First-principles data

* Sc2TeSe2 (Fddd): HSE06 hybrid DFT calculated band-gap energy 0.74 eV
* Ti2Pb2N (P-3m1), (0001) surface: r2SCAN meta-GGA surface formation energy 0.08 J/m2